First-principles data

formula	space group	case	method	result
TaNb2MoP4	Pmm2	-	PET-OMat-S (machine-learned potential)	shear modulus (VRH average) 118.7 GPa; E_Hill 295.2 GPa; polycrystalline Poisson's ratio ν (Hill average) 0.243; longitudinal acoustic velocity (polycrystalline average) 6.718 km s⁻¹; polycrystalline shear wave velocity 3.914 km s⁻¹; Debye temperature ΘD from the average sound velocity 516.1 K
MgPb3SnSe5	R3m	-	PET-OMAD-S (machine-learned potential)	shear modulus (VRH average) 24.76 GPa; E_Hill 63.92 GPa; c11 78.79 GPa; c12 31.12 GPa; c13 40.96 GPa; c33 75.34 GPa
In5As3Sb2	I-4m2	-	PET-OMAD-S+D3(BJ) (machine-learned potential)	shear modulus (VRH average) 21.75 GPa; E_Hill 57.40 GPa; c11 86.33 GPa; c12 27.94 GPa; c13 45.09 GPa; c33 68.76 GPa
NaTl2AlF6	Fm-3m	-	SevenNet-l3i5 (machine-learned potential)	shear modulus (VRH average) 17.00 GPa; E_Hill 44.95 GPa; c11 61.17 GPa; c12 32.67 GPa; c44 19.12 GPa; polycrystalline Poisson's ratio ν (Hill average) 0.322
Tb2MnCo3Si4	C222	-	PET-OMat-S (machine-learned potential)	shear modulus (VRH average) 82.78 GPa; E_Hill 207.6 GPa; Γ-point frequency of the computational cell's topmost phonon branch 412.4 cm-1; TbMn2Si2–TbCo2Si2 mixing energy (I4/mmm endmembers as reference) 14.32 meV atom⁻¹; polycrystalline Poisson's ratio ν (Hill average) 0.254; longitudinal acoustic velocity (polycrystalline average) 5.841 km s⁻¹
ScRhPdCu	Pmmm	-	PET-OMat-S (machine-learned potential)	shear modulus (VRH average) 54.34 GPa; E_Hill 144.8 GPa; polycrystalline Poisson's ratio ν (Hill average) 0.332; longitudinal acoustic velocity (polycrystalline average) 4.957 km s⁻¹; polycrystalline shear wave velocity 2.486 km s⁻¹; Debye temperature ΘD from the average sound velocity 336.6 K
In3Ga	Pm-3m	-	PET-OMAD-S (machine-learned potential)	shear modulus (VRH average) 6.49 GPa; E_Hill 18.61 GPa; c11 49.33 GPa; c12 44.80 GPa; c44 12.70 GPa; polycrystalline Poisson's ratio ν (Hill average) 0.433
In2AlGaN3Sb	Pm	-	PET-OMat-S (machine-learned potential)	shear modulus (VRH average) 39.18 GPa; E_Hill 102.7 GPa; Γ-point frequency of the computational cell's topmost phonon branch 705.7 cm-1; In2Ga2N3Sb–In2Al2N3Sb mixing energy (Pm endmembers as reference) 12.82 meV atom⁻¹; polycrystalline Poisson's ratio ν (Hill average) 0.311; longitudinal acoustic velocity (polycrystalline average) 4.937 km s⁻¹
Li2ZnBr4	I-4	-	SevenNet-l3i5 (machine-learned potential)	shear modulus (VRH average) 3.47 GPa; E_Hill 9.33 GPa; c11 12.54 GPa; c12 10.60 GPa; c13 8.04 GPa; c33 13.03 GPa
HfGeO4	I41/amd	-	MACE-MPA-0 (machine-learned potential)	shear modulus (VRH average) 76.83 GPa; E_Hill 204.2 GPa; c11 337.7 GPa; c12 81.33 GPa; c13 137.8 GPa; c33 429.6 GPa
MgCaTe2	P4/mmm	-	PET-OMAD-S (machine-learned potential)	shear modulus (VRH average) 28.53 GPa; E_Hill 71.22 GPa; c11 84.19 GPa; c12 37.44 GPa; c13 19.94 GPa; c33 101.1 GPa
Ba2GaSbO6	Fm-3m	-	GGA-PBEsol	shear modulus (VRH average) 89.34 GPa; E_Hill 224.3 GPa; c11 234.3 GPa; c12 112.2 GPa; c44 115.3 GPa
cristobalite-type BPO4	I-4	at 4 GPa	GGA-PBEsol	shear modulus (VRH average) 62.09 GPa; E_Hill 143.8 GPa; c11 155.5 GPa; c12 -26.87 GPa; c13 61.72 GPa
BaCaCdP2	Cmc21	-	PET-MAD-S 1.6 (machine-learned potential)	shear modulus (VRH average) 31.60 GPa; E_Hill 77.60 GPa; polycrystalline Poisson's ratio ν (Hill average) 0.228; longitudinal acoustic velocity (polycrystalline average) 4.510 km s⁻¹; polycrystalline shear wave velocity 2.678 km s⁻¹; Debye temperature ΘD from the average sound velocity 296.1 K
MgCd2ZnO4	Amm2	-	PET-OMat-S (machine-learned potential)	shear modulus (VRH average) 31.37 GPa; E_Hill 85.56 GPa; polycrystalline Poisson's ratio ν (Hill average) 0.364; longitudinal acoustic velocity (polycrystalline average) 5.200 km s⁻¹; polycrystalline shear wave velocity 2.407 km s⁻¹; Debye temperature ΘD from the average sound velocity 331.0 K
TaRh	P4/mmm	-	PET-MAD-S 1.6 (machine-learned potential)	shear modulus (VRH average) 62.91 GPa; E_Hill 171.9 GPa; c11 359.0 GPa; c12 129.0 GPa; c13 153.7 GPa; c33 339.9 GPa